{"formula": "PdNiSn₂ (100) surface", "sg": "Pmn2₁", "case": "film 7.7 angstroms in thickness", "xc": "DFT-PBE", "density of states within about 0.2 eV of the Fermi level [states/eV per atom]": 0.498}
{"formula": "CoAl₂", "case": "(001)-cut slab, ~8 Å thick, outermost Al replaced by Ga", "xc": "DFT-PBEsol", "density of states within about 0.2 eV of the Fermi level [states/eV per atom]": 0.565, "spin polarisation near the Fermi level [%]": 3.03, "largest spin moment on one atom [μB]": 0.909}
{"formula": "bcc chromium (001) surface", "case": "film 7.0 angstroms in thickness", "xc": "rev-vdW-DF2", "remark": "doubtful", "density of states within about 0.2 eV of the Fermi level [states/eV per atom]": 1.742}
{"formula": "hcp Sc", "sg": "P63/mmc", "case": "(0001) surface, 10.3 Å film", "xc": "DFT (LDA)", "density of states within about 0.2 eV of the Fermi level [states/eV per atom]": 2.743}
{"formula": "Ni₂Ga₃ (0001) surface", "sg": "P3̄m1", "case": "film 4.9 angstroms in thickness", "xc": "DFT-PBEsol", "density of states within about 0.2 eV of the Fermi level [states/eV per atom]": 0.558}
{"formula": "VWCN (112̄0) surface", "sg": "R3m", "case": "film 7.6 angstroms in thickness", "xc": "DFT-PBE", "density of states within about 0.2 eV of the Fermi level [states/eV per atom]": 0.616}
{"formula": "AlB2-type lutetium diboride", "xc": "rev-vdW-DF2", "density of states within about 0.2 eV of the Fermi level [states/eV per atom]": 0.293, "mean Fermi velocity [10⁵ m/s]": 6.762}
{"formula": "Ge₂SbAuTe₅", "sg": "P3m1", "xc": "DFT-r2SCAN", "density of states within about 0.2 eV of the Fermi level [states/eV per atom]": 0.597}
{"formula": "Sn3Bi2", "sg": "P-3m1", "case": "(0001) surface, 14.0 Å film", "xc": "DFT-PBE", "remark": "doubtful: the k-mesh, or the interpolation on it, may be too coarse", "density of states within about 0.2 eV of the Fermi level [states/eV per atom]": 0.499}
{"formula": "NbVC", "sg": "P3m1", "xc": "DFT (LDA)", "density of states within about 0.2 eV of the Fermi level [states/eV per atom]": 0.613}
{"formula": "Al₃N₂As", "sg": "P3m1", "xc": "vdW-DF-cx", "density of states within about 0.2 eV of the Fermi level [states/eV per atom]": 0.190}
{"formula": "TiTaCo₂Si₂ (100) surface", "sg": "Pmn2₁", "case": "film 5.5 angstroms in thickness", "xc": "DFT-PBE", "density of states within about 0.2 eV of the Fermi level [states/eV per atom]": 0.889}
{"formula": "orthorhombic YTiO₃ (001) surface", "case": "film 5.2 angstroms in thickness", "xc": "DFT (LDA)", "density of states within about 0.2 eV of the Fermi level [states/eV per atom]": 0.507}
{"formula": "Ir2Pd", "sg": "I4/mmm", "case": "(100) surface, 6.9 Å film", "xc": "DFT-PBE", "density of states within about 0.2 eV of the Fermi level [states/eV per atom]": 1.810}
{"formula": "TiTaAl₄ (010) surface", "sg": "Amm2", "case": "film 5.8 angstroms in thickness", "xc": "DFT-PBE", "density of states within about 0.2 eV of the Fermi level [states/eV per atom]": 0.602}
{"formula": "rock-salt InP", "sg": "Fm-3m", "case": "(110) surface, 3.9 Å film", "xc": "PBE+SOC", "density of states within about 0.2 eV of the Fermi level [states/eV per atom]": 0.269}
{"formula": "AlB2-type scandium diboride (112̄0) surface", "case": "film 4.7 angstroms in thickness", "xc": "DFT-PBEsol", "density of states within about 0.2 eV of the Fermi level [states/eV per atom]": 0.672}
{"formula": "LiCoAs", "sg": "P4/nmm", "xc": "DFT (LDA)", "density of states within about 0.2 eV of the Fermi level [states/eV per atom]": 0.783}
{"formula": "Pd₃Zn (0001) surface", "sg": "P6₃/mmc", "case": "film 6.8 angstroms in thickness", "xc": "PW91", "density of states within about 0.2 eV of the Fermi level [states/eV per atom]": 1.125}
{"formula": "TiMoN₂ (112̄0) surface", "sg": "P6̄m2", "case": "film 8.7 angstroms in thickness", "xc": "DFT-PBE", "density of states within about 0.2 eV of the Fermi level [states/eV per atom]": 0.674}
{"formula": "PdPtSTe", "sg": "R3m", "case": "2D form, 4-layer slab", "xc": "r2SCAN+D3(BJ)", "density of states within about 0.2 eV of the Fermi level [states/eV per atom]": 0.526}
{"formula": "LiMg₂Sn (010) surface", "sg": "Cm", "case": "film 9.7 angstroms in thickness", "xc": "PBE+D3(BJ)", "density of states within about 0.2 eV of the Fermi level [states/eV per atom]": 0.359}
{"formula": "CaBi2", "sg": "Cmcm", "case": "(001) surface, 4.5 Å film", "xc": "r2SCAN+D3(BJ)", "density of states within about 0.2 eV of the Fermi level [states/eV per atom]": 0.795}
{"formula": "TiPtNiAl3", "sg": "Amm2", "case": "(010) surface, 5.8 Å film", "xc": "DFT-r2SCAN", "density of states within about 0.2 eV of the Fermi level [states/eV per atom]": 0.554}